According to PET-MAD-S 1.6 (machine-learned potential), ScSe2Y in R3m has a C44 of 66.64 GPa, a Voigt-Reuss-Hill Poisson ratio ν_VRH of 0.246, a polycrystalline longitudinal sound velocity of 5.234 km s⁻¹, a transverse sound velocity v_t of the polycrystalline aggregate of 3.038 km s⁻¹ and a Debye characteristic temperature from elastic data of 357.2 K.

According to PET-OMat-S (machine-learned potential), AlAu5In in P4/mmm has a C44 of 26.87 GPa, a Voigt-Reuss-Hill Poisson ratio ν_VRH of 0.422, a polycrystalline longitudinal sound velocity of 3.014 km s⁻¹, a transverse sound velocity v_t of the polycrystalline aggregate of 1.106 km s⁻¹ and a Debye characteristic temperature from elastic data of 140.4 K.

According to MACE-MPA-0 (machine-learned potential), LaNiP2Rh in I-4m2 has a C44 of 60.10 GPa, a Voigt-Reuss-Hill Poisson ratio ν_VRH of 0.315, a polycrystalline longitudinal sound velocity of 4.949 km s⁻¹, a transverse sound velocity v_t of the polycrystalline aggregate of 2.574 km s⁻¹ and a Debye characteristic temperature from elastic data of 339.5 K.

At the PBEsol level, AgInPtSc in F-43m shows a C44 of 68.89 GPa, a ħω_p (directional average) of 5.055 eV, an orientationally averaged ρλ figure of merit of 11.89 10⁻¹⁶ Ω m² and a Voigt-Reuss-Hill Poisson ratio ν_VRH of 0.377.

According to PET-OMat-S (machine-learned potential), ScPt5P in P4/mmm has a C44 of 59.32 GPa, a Voigt-Reuss-Hill Poisson ratio ν_VRH of 0.342, a polycrystalline longitudinal sound velocity of 4.330 km s⁻¹, a transverse sound velocity v_t of the polycrystalline aggregate of 2.122 km s⁻¹ and a Debye characteristic temperature from elastic data of 282.5 K.

According to rVV10, Mo3SSe5 in P3m1 has a C44 of 11.65 GPa and a Voigt-Reuss-Hill Poisson ratio ν_VRH of 0.259.

At the PBEsol level, AsCsP2Zn4 in P4/mmm shows a C44 of 21.87 GPa, a Voigt-Reuss-Hill Poisson ratio ν_VRH of 0.243, a polycrystalline longitudinal sound velocity of 3.850 km s⁻¹, a transverse sound velocity v_t of the polycrystalline aggregate of 2.243 km s⁻¹ and a Debye characteristic temperature from elastic data of 267.1 K.

At the PET-OMAD-S (machine-learned potential) level, CInTiW in P-6m2 shows a C44 of 90.34 GPa, a Voigt-Reuss-Hill Poisson ratio ν_VRH of 0.273, a polycrystalline longitudinal sound velocity of 5.103 km s⁻¹, a transverse sound velocity v_t of the polycrystalline aggregate of 2.853 km s⁻¹ and a Debye characteristic temperature from elastic data of 389.2 K.

According to PET-OMat-S (machine-learned potential), Al6ScZr2 in P6/mmm has a C44 of 76.49 GPa, a Voigt-Reuss-Hill Poisson ratio ν_VRH of 0.234, a polycrystalline longitudinal sound velocity of 6.816 km s⁻¹, a transverse sound velocity v_t of the polycrystalline aggregate of 4.018 km s⁻¹ and a Debye characteristic temperature from elastic data of 503.9 K.

At the MACE-MPA-0 (machine-learned potential) level, AlIn2Ti3 in P4/mmm shows a C44 of 91.14 GPa, a Voigt-Reuss-Hill Poisson ratio ν_VRH of 0.259, a polycrystalline longitudinal sound velocity of 5.494 km s⁻¹, a transverse sound velocity v_t of the polycrystalline aggregate of 3.132 km s⁻¹ and a Debye characteristic temperature from elastic data of 394.9 K.

At the PET-OMAD-S (machine-learned potential) level, Mo2RhCu in P4/mmm shows a C44 of 131.5 GPa, a Voigt-Reuss-Hill Poisson ratio ν_VRH of 0.343, a polycrystalline longitudinal sound velocity of 5.703 km s⁻¹, a transverse sound velocity v_t of the polycrystalline aggregate of 2.788 km s⁻¹ and a Debye characteristic temperature from elastic data of 388.6 K.

According to PET-MAD-S 1.6 (machine-learned potential), Al3Ti4 in P6/mmm has a C44 of 84.12 GPa, a Voigt-Reuss-Hill Poisson ratio ν_VRH of 0.193, a polycrystalline longitudinal sound velocity of 7.414 km s⁻¹, a transverse sound velocity v_t of the polycrystalline aggregate of 4.574 km s⁻¹ and a Debye characteristic temperature from elastic data of 593.3 K.

According to PET-MAD-S 1.6 (machine-learned potential), Cd3HgZn3Te7 in R3m has a C44 of 14.36 GPa, a Voigt-Reuss-Hill Poisson ratio ν_VRH of 0.321, a polycrystalline longitudinal sound velocity of 3.268 km s⁻¹, a transverse sound velocity v_t of the polycrystalline aggregate of 1.677 km s⁻¹ and a Debye characteristic temperature from elastic data of 175.6 K.

According to HSE06, SrMgSb in I4/mmm has a C44 of 24.39 GPa, a Voigt-Reuss-Hill Poisson ratio ν_VRH of 0.218, a polycrystalline longitudinal sound velocity of 4.225 km s⁻¹, a transverse sound velocity v_t of the polycrystalline aggregate of 2.538 km s⁻¹ and a Debye characteristic temperature from elastic data of 270.1 K.

At the Stillinger-Weber (force field) level, CdHg2Zn2Se5 in I-4m2 shows a C44 of 26.20 GPa, a Voigt-Reuss-Hill Poisson ratio ν_VRH of 0.315, a polycrystalline longitudinal sound velocity of 3.660 km s⁻¹, a transverse sound velocity v_t of the polycrystalline aggregate of 1.902 km s⁻¹ and a Debye characteristic temperature from elastic data of 214.5 K.

According to PET-MAD-S 1.6 (machine-learned potential), CsHgBiF6 in P312 has a C44 of 8.75 GPa, a Voigt-Reuss-Hill Poisson ratio ν_VRH of 0.395, a polycrystalline longitudinal sound velocity of 2.350 km s⁻¹, a transverse sound velocity v_t of the polycrystalline aggregate of 0.978 km s⁻¹ and a Debye characteristic temperature from elastic data of 115.2 K.